First-principles data

Crystal	Space group	System	Method	Remark	Result
O4SiV2	Imma, #74	-	r2SCAN	the magnetic order is undecided	largest atomic magnetic moment 2.11 Bohr magnetons; magnetization 0.00 T; lowest energy among non-FM spin configurations, referenced to FM -392 meV per magnetic atom
CdSe	Fm-3m	(311) surface	r2SCAN	-	surface energy γ 0.4 J m⁻²
Cs2O7Sc4(010)	P21/c, #14	-	r2SCAN	-	surface energy γ 0.2 J m⁻²
BeCl4Mg	Cmcm, #63	-	r²SCAN+rVV10	-	calculated band-gap energy 5.3 eV
Fr2AgVSe4	Fddd	-	r²SCAN+rVV10	-	total magnetic moment per atom 0.0 μ_B/atom
Ir3In3Ge4	Im-3m	-	r2SCAN	-	total magnetic moment per atom 0.0 μ_B/atom
MnSbTa	I4/mmm, #139	-	r2SCAN	-	shear modulus G 41 GPa; Young modulus 107 GPa
Na2YScTe4	P-3m1	-	r²SCAN+rVV10	-	formation energy from the elements -1.5 eV per atom
H3Mg2P3Zn	C2, #5	-	HSE06	-	calculated band-gap energy 2.4 eV
Al4Cu4S7Te	Pm, #6	-	SCAN	-	formation energy from the elements -0.9 eV per atom
AlBeCuO3	R-3m, #166	-	r2SCAN	-	bulk elastic modulus 199 GPa
C2HfN4	Pbcn, #60	-	TASK	-	calculated difference between the minimum direct gap and the fundamental gap with the TASK functional 0.00 eV
GeTe3(01-11)	P-3m1, #164	-	r²SCAN+rVV10	-	surface energy γ 0.3 J m⁻²
La2Ni4ScZr	Pmm2, #25	-	r2SCAN	-	bulk elastic modulus 62 GPa
ZnAl2SnP4	I-42m	-	the study of doping limits (r²SCAN, against HSE06's band edges)	-	Fermi-level limit for hole doping, measured upward from the top of the valence band 0.53 eV; CBM energy minus n-type Fermi-level pinning energy 0.49 eV; doping limit (lesser of n-type and p-type) 0.49 eV
NiAs-type ScTe(10-10)	-	-	r2SCAN	on (10−10), next to Sc	ΔE‡_diss(NH3*, r²SCAN) 1.20 eV; r2SCAN E_act for surface dissociation of NH3 (gas-phase initial state) 0.13 eV; r²SCAN co-adsorption energy of adjacent NH3 fragments -1.29 eV; energy of the NH3 dissociation transition state with the r2SCAN functional 0.13 eV
Y3Pd2	P4/mbm	-	r2SCAN	-	shear modulus G 9 GPa; Young modulus 26 GPa
BiLi5MgO16Sn5	C2221, #20	-	r2SCAN	-	volumetric mass density 5.54 g/cm3; energy above the convex hull of competing phases 24 meV atom⁻¹; energy of cohesion 4.55 eV per atom
F3MgRb	Cmcm, #63	-	r²SCAN+rVV10	-	total magnetic moment per atom 0.0 μ_B/atom
Mn13Ge2I24	P-31c	-	r²SCAN+U+rVV10	-	shear modulus G 9 GPa; Young modulus 23 GPa
N2YZr(001)	P4/nmm, #129	slab: large	r2SCAN	-	DFT-r2SCAN adsorption energy of atomic hydrogen -0.16 eV
N30O5Sc34Sr	I4/m, #87	-	r2SCAN	-	formation energy from the elements -2.3 eV per atom
O6PdV2	P-1, #2	-	r²SCAN+U	-	bulk elastic modulus 77 GPa
GeHf2Pt2Sn	I-42d, #122	-	r²SCAN+rVV10	-	bulk elastic modulus 162 GPa